Computed values

| Formula | Space group | Case | Theory | Remark | Result |
|---|---|---|---|---|---|
| Fe₅Ni₃PdPt(110) surface | P4mm | 3.7 Å film | GGA-PBEsol | - | density of electronic states g(E) within roughly 0.2 eV on either side of the Fermi level 1.078 states/eV per atom; spin polarization near EF -61.08 %; maximum local spin moment 3.102 Bohr magnetons |
| Ge₂LaPt₂Sc(10-10) surface | P-3m1 | 7.6 Å film | GGA-PBEsol | - | density of electronic states g(E) within roughly 0.2 eV on either side of the Fermi level 0.700 states/eV per atom |
| FeTaTi₂ | P4/mmm | - | GGA-PBEsol | - | density of electronic states g(E) within roughly 0.2 eV on either side of the Fermi level 0.809 states/eV per atom; mean Fermi velocity ⟨vF⟩ 3.545 10⁵ m/s; Hill shear modulus 66.19 GPa; VRH Young's modulus 176.7 GPa; second-order elastic constant C11 319.8 GPa; second-order elastic constant C12 97.74 GPa |
| IrCo2Al4 | R-3m | (0001) surface, 12.9 Å film | HSE | - | density of electronic states g(E) within roughly 0.2 eV on either side of the Fermi level 0.483 states/eV per atom |
| GeHfV(100) surface | P4/nmm | 14.6 Å film | r2SCAN+SOC | - | density of electronic states g(E) within roughly 0.2 eV on either side of the Fermi level 0.612 states/eV per atom |
| Ag₂AlLa₈(010) surface | C2/m | 7.7 Å film | r2SCAN+SOC | doubtful: the cells may differ in a second way, such as a distortion that only some of them made, so their differences needn't come from the stated change | density of electronic states g(E) within roughly 0.2 eV on either side of the Fermi level 1.304 states/eV per atom |
| BiMg₅Rh₆(010) surface | Cmmm | 19.8 Å film | GGA-PBEsol | - | density of electronic states g(E) within roughly 0.2 eV on either side of the Fermi level 0.425 states/eV per atom |
| InPt₂SbSr(100) surface | P2₁/m | 9.4 Å film | GGA-PBEsol | - | density of electronic states g(E) within roughly 0.2 eV on either side of the Fermi level 0.483 states/eV per atom |